Calculations on intermetallic HfNiRh2 (space group No. 123) with r²SCAN yield a magnetisation of 0.20 T and a spin polarisation at Fermi level of -1 %.

Calculations on yttrium cobalt rhodium boride (YCo2RhB) (space group No. 123) with r²SCAN yield a nearest neighbours (Co–B) of 2.01 Å, a nearest neighbours (Rh–B) of 2.07 Å and a nearest neighbours (Y–Rh) of 2.84 Å.

Calculations on nickel gallium sulfide (NiGaS2) (space group No. 115) with r²SCAN yield a mean Bader basin volume (Ni) of 13.2 Å³, a mean Bader basin volume (Ga) of 12.6 Å³ and a mean Bader basin volume (S) of 22.9 Å³.

Calculations on copper nickel palladium selenide (CuNiPdSe4) (space group No. 74) with r²SCAN yield a mean Bader charge (Cu) of 0.46 e, a mean Bader charge (Ni) of 0.61 e, a mean Bader charge (Pd) of 0.33 e and a mean Bader charge (Se) of -0.35 e.

With r2SCAN+rVV10 shifted to the HSE06 gap, we obtain for TlTeF5 (space group No. 62) a refractive index at 589 nm (along a) of 1.73, a refractive index at 589 nm (along b) of 1.79 and a refractive index at 589 nm (along c) of 1.74.

With r²SCAN, we obtain for potassium sodium carbide (KNaC2) (space group No. 62) a quadrupole coupling size (Na) of 1.06 MHz, a highest NQR line (Na) of 0.533 MHz, a field gradient Vzz (C) of -6.69 ×10²¹ V/m² and a field gradient's asymmetry (C) of 0.02.

Calculations on MgCrP4O12 (space group C2/c) with r2SCAN+U yield a magnetisation of 0.21 T.

With HSE06, we obtain for potassium strontium uranium oxide (K3Sr2UO6) (space group No. 12) a calculated band gap of 3.96 eV.